{"formula": "LaScIr4", "sg": "F-43m", "xc": "r²SCAN", "⟨q_Bader⟩(La) [e]": 1.45, "⟨q_Bader⟩(Sc) [e]": 1.67, "⟨q_Bader⟩(Ir) [e]": -0.78}